Calculated properties

Compound	Functional	Remark	Formation energy referenced to gas-phase CH₄ and H₂ [eV]
CCHCHCHC/Mo(110) adsorption system	rev-vdW-DF2	this method missed its lab check	3.64
CH2CCH adsorbed on Ru(10-11)	rev-vdW-DF2	this method missed its lab check	1.94